crystal	space group	theory	phonon cutoff energy [meV]
1T-tantalum carbosulfide	-	PBEsol + SOC	81
YPd3S4	Pm-3n	r²SCAN	46
L12 Ni₃Ge	-	r²SCAN	39
Zr₃O	P6₃22, #182	r²SCAN	54
γ-Cu₅Zn₈	-	r²SCAN	32
Mg5PdAg4	P4/mmm	r²SCAN	35
HfRuPtZn	F-43m, #216	PBEsol + SOC	27
ZrRh	Pnma, #62	r²SCAN	28